| Compound | Symmetry | System | Theory | Density of states within about 0.4 eV of the Fermi level [states/eV per atom] |
|---|---|---|---|---|
| Mg4Ag3Ge | R-3m | neutral vacancy on the Ag sublattice (14-fold site), 32 atoms/cell | HSE06 | 0.244 |
| Ba4CaAl5Sn | P-6m2 | - | r2SCAN | 0.339 |